Calculated properties

1. SnNiSc (110) (F-43m, No. 216), film thickness 6.5 Å: vdW-DF-cx E_vac − E_F 3.95 eV
2. InMo4GeC2 (11-20) (P-6m2, No. 187), film thickness 6.2 Å: DFT (PBEsol) E_vac − E_F 4.15 eV
3. InAgIrMg (110) (F-43m, No. 216), film thickness 9.1 Å: r2SCAN meta-GGA (remark: doubtful) E_vac − E_F 4.30 eV
4. Mo4W5 (100) (C2/m, No. 12), film thickness 18.9 Å: DFT (PBEsol) E_vac − E_F 4.15 eV
5. Y3RhIn2Al3 (P-62m), (10-10) surface, 18.5 Å film: optB88-vdW E_vac − E_F 3.70 eV
6. Mo3V, film, in (010) orientation,, t_film ≈ 9 Å, surface ∥ parent {110}_cubic, outermost V → Nb: HSE06 hybrid DFT E_vac − E_F 4.71 eV
7. BaAuIn2Ge (I4mm), (100) surface, 9.3 Å film: HSE06 hybrid DFT E_vac − E_F 3.63 eV
8. Rh3W (10-11) (P63/mmc, No. 194), film thickness 12.7 Å: DFT (PBEsol) E_vac − E_F 4.69 eV